crystal, space group, system, functional, remark, theoretical band-gap energy [eV]
LiScF4 (lithium scandium tetrafluoride), Cmmm, at 1 GPa, GGA-PBEsol, -, 5.97
TaNbW2 intermetallic, F-43m, -, GGA-PBEsol, -, 0.00
Hf3TaSi3Ge, Pm, on the lattice of TaTi3Si3Ge, rSCAN, -, 0.00
NbW2C3, P-62m, at 10 GPa, WC, -, 0.00
W3Ag intermetallic, P2/m, -2% uniaxial strain along [010], GGA-PBEsol, -, 0.00
yttrium indium aluminum nitride (YIn2AlN4), I4/mmm, -, GGA-PBE, doubtful: the gap is so narrow that the bands may be crossed or inverted, 0.12
SnGeSb2Te5, Cm, +1% biaxial strain in the (010) plane, DFT-LDA, -, 0.00
hafnium titanium nitride (HfTi2N3), C2/m, C2/m order, RPBE, -, 0.00
CoCu intermetallic, R-3m, +0.75% uniaxial strain along [11-20], DFT-LDA, -, 0.00
InTaAs2Cl2, Pm, -0.8% biaxial strain in the (001) plane, HSE, -, 0.00
PtKS6I, P312, +1.5% biaxial strain in the (10-10) plane, GGA-PBEsol, doubtful: the gap is so narrow that the bands may be crossed or inverted, 0.08
barium strontium zirconium oxide (BaSrZr2O6), Amm2, +2.4% biaxial strain in the (100) plane, GGA-PBE, -, 3.30
GaBNP, P-6m2, +2.4% biaxial strain in the (0001) plane, r2SCAN+D3(BJ), -, 0.46
scandium bismuth iron oxide (ScBiFe2O6), R3, spins alternating (0001) planes, LAK, -, 1.91
indium gallium aluminum oxide (InGa2AlO6), R3, -, GGA-PBE, -, 2.43
HfGeSi4N8, I-4, +1% uniaxial strain along [001], GLLB-SC, -, 4.20